DyRbO$_2$ (space group R-3m), Rb antisite on the Dy site by DD-RSH-CAM (remark: further charges may be stable; 4f levels left out) -> (-/2-) charge transition level above the VBM 2.66 eV, (-/2-) charge transition level below the CBM 4.04 eV
YScO3 (space group Ibca), interstitial O by r²SCAN with HSE06 band edges (remark: further charges may be stable) -> E$_{ZPL}$ (electron capture, initial charge 0) 3.21 eV, d$_{FC}$ (electron capture, initial charge state 0) 3.16 eV, average vibrational quantum for electron capture by a centre of charge 0 56 meV, lower bound on the HR factor for electron capture at charge 0 56.7, classical electron capture barrier ΔE$_b$ (initial charge 0) 0.00 eV
Pr$_5$Si$_2$O$_{17}$Se$_3$F (space group P-1), P incorporated on the Si sublattice, 2i site, fractional coordinates 0.12, 0.72, 0.38, growth regime where this defect forms most readily by r²SCAN with HSE06 band edges -> defect formation energy with E$_F$ halfway between the VBM and CBM 0.20 eV
AlScCO (space group P6$_3$mc), vacancy on the Al sublattice by r²SCAN with HSE06 band edges (remark: further charges may be stable) -> (3+/-) charge transition level above the VBM 0.97 eV, (3+/-) charge transition level below the CBM 1.20 eV, (2-/3-) charge transition level above the VBM 1.51 eV, (2-/3-) charge transition level below the CBM 0.67 eV
Rh$_6$LaGe$_4$ (0001) (space group P-6m2), terminated by Rh$_3$Ge$_3$ over LaRh$_3$Ge by r2SCAN -> work function φ 4.8 eV
alpha-GaN, Li incorporated on the Ga sublattice neighboring Li incorporated on the Ga sublattice by HSE06 (remark: Li_Ga–Li_Ga(-4) may not be converged) -> binding energy ((Li$_{Ga}$–Li$_{Ga}$)$^{4-}$ formed from Li$_{Ga}^{2-}$ + Li$_{Ga}^{2-}$, energy cost of separating the pair) -1.99 eV
trigonal Se (space group P3121), O on Se's site by HSE06 -> (0/-) charge transition level above the VBM 1.29 eV, (0/-) charge transition level below the CBM 0.28 eV, (-/2-) charge transition level above the VBM 1.41 eV, (-/2-) charge transition level below the CBM 0.16 eV
zinc-blende CdTe, Ge$_{i}$ diffusion, q = +2 by RPA+ on HSE06's orbitals (remark: this method missed its lab check) -> ΔE$_m$ for three-dimensional migration 0.92 eV
monoclinic HfO$_2$ (space group P2$_1$/c), Zr incorporated on the Hf sublattice neighboring W incorporated on the Hf sublattice by HSE06 (remark: shallow levels aren't counted) -> highest stable charge state q$_{max}$ 2 e
ScV$_x$P$_{1-x}$O$_4$ (x = 0.5) (space group I4$_1$/amd), substitutionally disordered alloy by HSE06 -> conduction band edge near k = (0, 0, 0.16) relative to the VBM 4.61 eV, energy gap to the conduction band edge at the zone-boundary point k = (0.5, 0.5, 0) 5.05 eV, conduction band edge near k = (0.57, 0.43, 0.43) relative to the VBM 5.07 eV
(100)-oriented PrIrIn5 surface (space group P4/mmm), PrIrIn2-terminated, with 3 In beneath by r2SCAN -> work function φ 4.0 eV
Pt0.762Mo0.238S2 (space group P-3m1), random alloy by r²SCAN+rVV10 -> formation enthalpy -0.5 eV per atom
AuK$_5$P$_2$ (space group P6$_3$/mmc), H interstitial defect by r²SCAN+rVV10 with HSE06 band edges (remark: further charges may be stable) -> (+/-) charge transition level above the VBM 0.63 eV, (+/-) charge transition level below the CBM 0.59 eV
HfZrO4 (space group Pc), Ga on Hf's site next to Mg on Hf's site, an ordered alloy by PBE0 (remark: the host may rearrange around Ga_Hf–Mg_Hf(+2); the host may rearrange around Ga_Hf–Mg_Hf(+1)) -> (2+/+) charge transition level above the VBM 0.80 eV
ZnMg$_5$ (103) (space group P4/mmm), terminated by Mg over Mg and MgZn by r2SCAN -> surface energy γ 0.6 J m⁻²
NiLa$_4$O$_8$ (space group Cmmm) by r2SCAN -> d$_{NN}$(Ni–O) 1.82 angstrom, d$_{NN}$(La–O) 2.27 angstrom
ScBiTeO$_6$ (10-10) (space group P-31c), terminated by Sc (out of ScTe) over 2 O, 2 O, Te (out of ScTe) and 2 O by r2SCAN -> mean in-plane tensile surface stress 0.5 N/m
CuAu-ordered In$_{0.5}$Ga$_{0.5}$P (space group P-4m2), vacancy on the In sublattice by r²SCAN with HSE06 band edges -> unpaired electron count at charge +3 0.00, unpaired electron count at charge +1 0.00, unpaired electron count at charge -2 1, unpaired electron count at charge -3 0.00
chalcopyrite BeSiN$_2$ (space group I-42d), Al incorporated on the Si sublattice, in the growth limit that most favours this defect by r²SCAN with HSE06 band edges (remark: further charges may be stable) -> formation energy at the VBM for charge state +1 2.75 eV, formation energy at the VBM for charge state 0 2.73 eV, formation energy at the VBM for charge state -1 3.67 eV
InGeTe$_3$ (space group P-31m), Sb incorporated on the Te sublattice by r²SCAN+rVV10 with HSE06 band edges (remark: further charges may be stable) -> E$_{ZPL}$ (electron capture, initial charge 0) 0.67 eV, d$_{FC}$ (electron capture, initial charge state 0) 0.13 eV, average vibrational quantum for electron capture by a centre of charge 0 16 meV, lower bound on the HR factor for electron capture at charge 0 7.9, classical electron capture barrier ΔE$_b$ (initial charge 0) 0.58 eV, peak photon energy emitted if electron capture by the 0 charge state is radiative 0.54 eV
Mg(V$_x$Cr$_{1-x}$)$_2$O$_4$ (x = 0.75) (space group I4$_1$/a), substitutionally disordered alloy by r²SCAN+U -> volume per atom 11 Å3/atom
GaCdCuS$_3$ (space group Cm), vacancy on the Ga sublattice, in the growth limit that most favours this defect by r²SCAN with HSE06 band edges (remark: further charges may be stable) -> formation energy at the VBM for charge state +1 2.27 eV, formation energy at the VBM for charge state -1 2.29 eV, formation energy at the VBM for charge state -2 2.82 eV, formation energy at the VBM for charge state -3 4.22 eV
Na2Ga2GeO6 (space group C2/m), N on O's site, site 4i at 0.25 0 0.31 by r²SCAN with HSE06 band edges -> unpaired electron count at charge +1 2, unpaired electron count at charge 0 1, unpaired electron count at charge -1 0.00
LiNbO3-type SnZnO$_3$ (11-20) (space group R3c), terminated by O over O and O, from the bulk band edges by r2SCAN -> electron affinity χ 5.8 eV
BiAgF$_4$ (100) (space group P4/mmm), terminated by a half layer of AgF$_2$ over BiF$_2$ by r2SCAN -> surface energy γ 0.4 J m⁻²
Al$_2$InCa$_5$ (001) (space group I4/mcm), terminated by a half layer of In over 2 Ca by r2SCAN -> mean in-plane tensile surface stress -0.2 N/m
V$_3$CaSb$_4$ (111) (space group Fmmm), terminated by Sb over Ca, Sb and V by r2SCAN -> work function φ 3.9 eV
Cu$_2$Te$_2$Se$_5$ (space group C2/m) by r²SCAN+rVV10 -> exfoliation energy per unit area 21.9 meV/Å^2, E$_{exf}$ 63 meV/atom, exfoliation energy for a more favorable stacking order 23.9 meV/Å^2, Fermi-level DOS of the isolated layer 0.09 per eV per atom, band overlap energy of an isolated layer 0.04 eV
wurtzite AlAs (space group P63mc), As vacancy by r²SCAN with HSE06 band edges (remark: further charges may be stable) -> unpaired electron count at charge +3 0.00, unpaired electron count at charge +1 0.00, unpaired electron count at charge 0 1, unpaired electron count at charge -1 0.00, unpaired electron count at charge -2 1, unpaired electron count at charge -3 0.00
monoclinic ZrO$_2$ (space group P2$_1$/c), Mg incorporated on the Zr sublattice neighboring Ge incorporated on the Zr sublattice by HSE06 (remark: the host may rearrange around Ge_Zr–Mg_Zr(0)) -> binding energy ((Ge$_{Zr}$–Mg$_{Zr}$)$^{0}$ formed from Ge$_{Zr}^{0}$ + Mg$_{Zr}^{0}$, energy cost of separating the pair) 0.71 eV
ZnGaInO$_4$ (space group P2/m), vacancy on the Zn sublattice neighboring Li incorporated on the Zn sublattice, chemically ordered alloy by r2SCAN -> lowest energy found relative to the nearest-neighbour configuration for defects 4.61 Å apart in charge state -3 -0.16 eV, lowest energy found relative to the nearest-neighbour configuration for defects 4.68 Å apart in charge state -3 -0.11 eV
Pt$_x$Nb$_{1-x}$Se$_2$ (x = 0.857) (space group P-3m1), substitutionally disordered alloy by r²SCAN+rVV10 -> formation enthalpy -0.5 eV per atom